Computed values

| formula | space group | functional | remark | bulk modulus [GPa] | experimental value |
|---|---|---|---|---|---|
| CsLaS2 | R-3m | PET-OMat-S (machine-learned potential) | - | 36 | - |
| Lu4O3S3 | Pm | MACE-MPA-0 (machine-learned potential) | - | 60 | - |
| Nb1 Si4 Ti1 | Amm2, #38 | MACE-MPA-0 (machine-learned potential) | - | 159 | - |
| B1 lead monotelluride | - | rev-vdW-DF2 | - | 42 | bulk modulus 41 GPa (cubic, polycrystal, 293 K) |
| S1 Sb6 Se4 Te4 | Cm, #8 | PET-MAD-S 1.6+D3(BJ) (machine-learned potential) | - | 30 | - |
| C1 N5 Nb1 Ta4 W1 | Pm, #6 | PET-OMat-S (machine-learned potential) | - | 307 | - |
| ordered PdGe0.5Si0.5 | Pmn21, #31 | SevenNet-l3i5 (machine-learned potential) | - | 137 | - |
| C3 Ge3 Si4 Sn2 | P3m1, #156 | PET-OMAD-S (machine-learned potential) | - | 101 | - |
| Ag1 Cu1 In4 | I422, #97 | PET-MAD-S 1.6 (machine-learned potential) | - | 60 | - |
| Bi2 Ga1 Sb1 Te6 | Cm, #8 | MACE-MPA-0 (machine-learned potential) | - | 21 | - |
| Fe3 Mn2 Ni4 Pt3 | Pm, #6 | PET-OMat-S (machine-learned potential) | - | 281 | - |
| ordered Mg0.5Zn0.5Si0.5Ge0.5O3 | R3, #146 | GGA-PBE | - | 172 | - |
| ordered CsPbI0.5Br2.5 | I4/mmm, #139 | GGA-PBE | - | 18 | - |
| Ge1 Ir1 Pt1 Si1 | Pmc21, #26 | MACE-MPA-0 (machine-learned potential) | - | 195 | - |
| BaLaFe2O6 | Fm-3m | r²SCAN | doubtful | 158 | - |
| Al3 Co1 Rh2 | P-3m1, #164 | SevenNet-0 (machine-learned potential) | - | 182 | - |